{"formula": "fluorine-terminated bixbyite-type Y₂O₃(111) with a F surface density of 3.1 nm⁻²", "case": "reaction Y* + 3 F* + 3 H2(g) → Y vacancy + YH3(g) + 3 HF(g) at a top Y atom (originally bonded to 3 O and 3 F), 1.94 nm² surface cell", "xc": "rev-vdW-DF2//r2SCAN+rVV10", "remark": "r2SCAN+rVV10 missed its lab check on which materials etch", "energy change of the overall reaction per etched atom [eV]": 15.26}
{"formula": "β-ZrF₄(100) with one added ZrF₄ unit", "case": "reaction Zr* + 4 F* + CF3COOH(g) → ZrF3(CF3COO)(g) + HF(g) at the added Zr atom (originally bonded to 6 F), 1.54 nm² surface cell", "xc": "RPBE//r2SCAN+rVV10", "remark": "r2SCAN+rVV10 missed its lab check on which materials etch", "energy change of the overall reaction per etched atom [eV]": 0.26}